| Formula | Symmetry | Functional | Formation energy [eV/atom] |
|---|---|---|---|
| NaVSe₂ | R3̄m, No. 166 | r2SCAN | -1.15 |